Formula & System & Functional & Remark & Result \\
\hline
the reaction cyclo[C(C(C)(CH3))CHCHC(CH2)CHCH]* + O* → cyclo[C(C(C)(CH3))CHCC(CH2)CHCH]* + OH* on Ru(0001) & - & harmonic transition-state theory on optB88-vdW//rev-vdW-DF2 & the same calculation in rev-vdW-DF2 missed its lab check on barriers & log10 of the forward rate constant in site⁻¹ s⁻¹ at 200 °C and unit coverages -5.4; log10 of the forward rate constant in site⁻¹ s⁻¹ at 300 °C and unit coverages -2.1; log10 of the forward rate constant in site⁻¹ s⁻¹ at 400 °C and unit coverages 0.2; log10 of the backward rate constant in site⁻¹ s⁻¹ at 300 °C and unit coverages 6.7 \\
C$_2$H$_5$* → CH$_3$* + CH$_2$* on the Ni/Si-terminated NiSi(010) surface (b < a < c) & - & harmonic transition-state theory on r2SCAN+rVV10//rev-vdW-DF2 & the same calculation in rev-vdW-DF2 missed its lab check on barriers & log10(k$_1$/s⁻¹), forward step, T = 200 °C -10.6; log10(k$_1$/s⁻¹), forward step, T = 300 °C -6.5; log10(k$_1$/s⁻¹), forward step, T = 400 °C -3.7; log10 of the backward rate constant in site⁻¹ s⁻¹ at 300 °C and unit coverages -11.9 \\
reaction (MeCp)* → cyclo[C(CH2)CHCHCHCH]* + H* on Ir(111) & - & harmonic transition-state theory on r2SCAN+rVV10//rev-vdW-DF2 & the same calculation in rev-vdW-DF2 missed its lab check on barriers & log10(k$_1$/s⁻¹), forward step, T = 200 °C 9.9; log10(k$_1$/s⁻¹), forward step, T = 300 °C 10.5; log10(k$_1$/s⁻¹), forward step, T = 400 °C 11.0; log10 of the backward rate constant in site⁻¹ s⁻¹ at 300 °C and unit coverages 4.1 \\
elementary step SiHBr* → SiH* + Br* on the Si-terminated (210) surface of TiSi (cell with b < c < a) & - & harmonic transition-state theory on rev-vdW-DF2 & this method missed its lab check on barriers & log10(k$_1$/s⁻¹), forward step, T = 200 °C 11.1; log10(k$_1$/s⁻¹), forward step, T = 300 °C 11.4; log10(k$_1$/s⁻¹), forward step, T = 400 °C 11.6; log10 of the backward rate constant in site⁻¹ s⁻¹ at 300 °C and unit coverages 11.5 \\
reaction CH* → C* + H* on Mo/Si-terminated tetragonal MoSi2(110) & - & harmonic transition-state theory on rev-vdW-DF2 & this method missed its lab check on barriers & log10(k$_1$/s⁻¹), forward step, T = 200 °C -2.7; log10(k$_1$/s⁻¹), forward step, T = 300 °C 0.1; log10(k$_1$/s⁻¹), forward step, T = 400 °C 2.1; log10 of the backward rate constant in site⁻¹ s⁻¹ at 300 °C and unit coverages 6.1 \\
the reaction Co(CH3C(O)CHC(CH2)O)(acac)* → Co(acac)* + CH3C(O)CHC(CH2)O* on Al/Co-terminated CoAl(110) & acac: acetylacetonate & harmonic transition-state theory on optB88-vdW//rev-vdW-DF2 & the same calculation in rev-vdW-DF2 missed its lab check on barriers; the program warned about an electronic state; the barrier may be far too high, as the path may not begin at the reactant's lowest pose; DFT didn't follow the whole path & log10(k$_1$/s⁻¹), forward step, T = 200 °C 6.5; log10(k$_1$/s⁻¹), forward step, T = 300 °C 7.7; log10(k$_1$/s⁻¹), forward step, T = 400 °C 8.5; log10 of the backward rate constant in site⁻¹ s⁻¹ at 300 °C and unit coverages 5.3 \\
SiF$_2$CH$_3$* dissociation to CH$_3$* and SiF$_2$* on the silicon-terminated (021) surface of C49-phase TiSi$_2$ (a < c < b setting) & - & harmonic transition-state theory on r2SCAN+rVV10//rev-vdW-DF2 & the same calculation in rev-vdW-DF2 missed its lab check on barriers & log10(k$_1$/s⁻¹), forward step, T = 200 °C -1.2; log10(k$_1$/s⁻¹), forward step, T = 300 °C 1.1; log10(k$_1$/s⁻¹), forward step, T = 400 °C 2.8; log10 of the backward rate constant in site⁻¹ s⁻¹ at 300 °C and unit coverages -0.7 \\
*CH$_3$CH$_2$CH$_2$ → *CH$_3$CHCH$_2$ + *H over W(110) & - & harmonic transition-state theory on rev-vdW-DF2 & this method missed its lab check on barriers & log10(k$_1$/s⁻¹), forward step, T = 200 °C 11.6; log10(k$_1$/s⁻¹), forward step, T = 300 °C 11.9; log10(k$_1$/s⁻¹), forward step, T = 400 °C 12.1; log10 of the backward rate constant in site⁻¹ s⁻¹ at 300 °C and unit coverages 5.6 \\